DFT results

GaN in P63mc, recoiling N atom, wurtzite structure, bonded to 4 Ga, 192-atom cell at 0 K, kicked about 3° off the line of one of its bonds, away from that neighbour, 68° from pointing at a bonded neighbour, 107° from the c axis, on a line that passes 1.4 Å from the N atom 4.3 Å ahead, one trajectory after a recoil of 17.2 eV / r2SCAN molecular dynamics / primary knock-on atom (PKA) kinetic energy Ek at a simulation time of 291.72 fs: 0.12 eV / primary knock-on atom (PKA) kinetic energy Ek at a simulation time of 439.48 fs: 0.14 eV